Recoil-free γ-ray resonance absorption by antimony-121 in C2H4ClF6OSb in P21/c, monoclinic was studied in r²SCAN+rVV10, where its isomer shift at Sb nuclei (InSb standard) equals 9.95 mm/s, its Sb quadrupole coupling constant equals 1.03 mm/s, its Vzz at the Sb nucleus equals -2.35 ×10²¹ V/m² and its EFG asymmetry parameter η at the Sb site equals 0.93. CrGaF5 in Immm, orthorhombic was studied in r²SCAN+U, where its effective mass of electrons along the crystallographic a axis equals 1.5 m0, its b-axis electron effective mass equals 1.5 m0 and its electron mass parallel to the c-axis equals 1.6 m0. Within r²SCAN, Ga6Cu4La in P-6m2, hexagonal is found to have an imaginary dielectric function ε2 (interband only) at 0.5 eV of 128, an imaginary dielectric function ε2 (interband only) at 0.75 eV of 68, an imaginary dielectric function ε2 (interband only) at 1 eV of 50, an imaginary dielectric function ε2 (interband only) at 1.25 eV of 50, an imaginary dielectric function ε2 (interband only) at 1.5 eV of 44 and an imaginary dielectric function ε2 (interband only) at 2 eV of 27. Within HSE, gallium metaphosphate (GaP3O9) in Cc, monoclinic is found to have a calculated minimum direct band gap of 7.30 eV and a calculated electronic band gap Eg with SOC included of 7.26 eV. MnCoMgO4 in P2/m, monoclinic was studied in r²SCAN+U, where its cobalt 3d occupation number per atom equals 7.2, its normalized first moment of the occupied Co 3d projected density of states about the VBM equals -2.45 eV, its manganese 3d occupation number per atom equals 4.8, its normalized first moment of the occupied Mn 3d projected density of states about the VBM equals -4.19 eV, its oxygen 2p occupation number per atom equals 5.1 and its normalized first moment of the occupied O 2p projected density of states about the VBM equals -3.20 eV. Ga2AgMg6 in C2/m, monoclinic was studied in r²SCAN, where its Vzz at the Ag nucleus equals 1.68 ×10²¹ V/m², its EFG asymmetry parameter η at the Ag site equals 0.03, its Vzz at the Ga nucleus equals 1.24 ×10²¹ V/m², its EFG asymmetry parameter η at the Ga site equals 0.28, its magnitude of e²qQ/h at the Ga site equals 5.13 MHz and its highest-frequency Ga NQR line equals 2.60 MHz. PtV3C in Imma, orthorhombic was studied in r²SCAN, where its DOS at EF equals 0.35 per eV per atom. W2Nb4Ta3 in C2/m, monoclinic was studied in r²SCAN, where its calculated electronic band gap Eg with SOC included equals 0.00 eV.